Ba2SeH2 in I4/mmm, +0.5% biaxial strain in the (100) plane
functional: HISS
remark: without LO-TO splitting
highest zone-center phonon: 875 cm⁻¹

trigonal selenium, under biaxial strain of -1% in the (0001) plane
functional: DFT-LDA
remark: doubtful: it relaxed to a cell whose proportions differ from the given one's by over 8%
energy relative to the unstrained cell: 1.044 meV/atom
mean in-plane stress, positive in tension: -0.491 GPa

Rb2SBr4I2 in C2/m, No. 12
functional: MACE-MPA-0 (machine-learned potential)
lowest optical phonon at the zone centre (negative if imaginary): 21.25 cm⁻¹

MAX-phase Ti2GaN
functional: DFT (r2SCAN)
resistivity from phonons at 300 K (in the basal plane): 21.07 μΩ cm
resistivity from phonons at 300 K (along c): 24.10 μΩ cm
electron-phonon coupling constant λ: 0.293
electrons' mean free path at 300 K: 7.600 nm